Computed values

CH4 adsorbed on Ni(111) was studied in r2SCAN+rVV10//rev-vdW-DF2 (remark: the same calculation in rev-vdW-DF2 missed its lab check on binding energies), where its harmonic free energy of adsorption at 10 Pa (200 °C) equals 0.64 eV, its harmonic free energy of adsorption at 10 Pa (300 °C) equals 0.79 eV and its harmonic free energy of adsorption at 10 Pa (400 °C) equals 0.94 eV.

Ni(iPr-dad)2 adsorbed on Si-terminated NiSi2(111) (iPr-dad: 1,4-diisopropyl-1,4-diazabutadiene) was studied in rev-vdW-DF2 (remark: this method missed its lab check on binding energies), where its harmonic free energy of adsorption at 10 Pa (200 °C) equals 0.21 eV, its harmonic free energy of adsorption at 10 Pa (300 °C) equals 0.51 eV and its harmonic free energy of adsorption at 10 Pa (400 °C) equals 0.81 eV.

SiHF3 on the Mo/Si-terminated (110) surface of tetragonal MoSi2 was studied in r2SCAN+rVV10//rev-vdW-DF2 (remark: the same calculation in rev-vdW-DF2 missed its lab check on binding energies), where its harmonic free energy of adsorption at 10 Pa (200 °C) equals -0.03 eV, its harmonic free energy of adsorption at 10 Pa (300 °C) equals 0.21 eV and its harmonic free energy of adsorption at 10 Pa (400 °C) equals 0.44 eV.

CF4/Rh(111) was studied in r2SCAN+rVV10//rev-vdW-DF2 (remark: the same calculation in rev-vdW-DF2 missed its lab check on binding energies; the slab's lower magnetic state isn't used), where its harmonic free energy of adsorption at 10 Pa (200 °C) equals 0.80 eV, its harmonic free energy of adsorption at 10 Pa (300 °C) equals 1.00 eV and its harmonic free energy of adsorption at 10 Pa (400 °C) equals 1.20 eV.

Within optB88-vdW//rev-vdW-DF2, HCN on Hf/N-terminated HfN(100) (remark: the same calculation in rev-vdW-DF2 missed its lab check on binding energies; the program warned about an electronic state) is found to have a harmonic free energy of adsorption at 10 Pa (200 °C) of -0.72 eV, a harmonic free energy of adsorption at 10 Pa (300 °C) of -0.47 eV and a harmonic free energy of adsorption at 10 Pa (400 °C) of -0.22 eV.

Within RPBE//rev-vdW-DF2, N2H4/Mo(111) (remark: the same calculation in rev-vdW-DF2 missed its lab check on binding energies) is found to have a harmonic free energy of adsorption at 10 Pa (200 °C) of 0.56 eV, a harmonic free energy of adsorption at 10 Pa (300 °C) of 0.81 eV and a harmonic free energy of adsorption at 10 Pa (400 °C) of 1.06 eV.

Within r2SCAN+rVV10//rev-vdW-DF2, SiI3N(C(CH3)(NCH3))(CH3) adsorbed on Co/Si-terminated CoSi(100) (remark: the same calculation in rev-vdW-DF2 missed its lab check on binding energies; a lower, chelated state may have been missed; some starts fell apart, so it may be short-lived; the slab's lower magnetic state isn't used) is found to have a harmonic free energy of adsorption at 10 Pa (200 °C) of -0.55 eV, a harmonic free energy of adsorption at 10 Pa (300 °C) of -0.19 eV and a harmonic free energy of adsorption at 10 Pa (400 °C) of 0.16 eV.

C2H4 adsorbed on the Si-terminated C54 TiSi2(111) surface was studied in optB88-vdW//rev-vdW-DF2 (remark: the same calculation in rev-vdW-DF2 missed its lab check on binding energies), where its harmonic free energy of adsorption at 10 Pa (200 °C) equals 0.48 eV, its harmonic free energy of adsorption at 10 Pa (300 °C) equals 0.74 eV and its harmonic free energy of adsorption at 10 Pa (400 °C) equals 0.99 eV.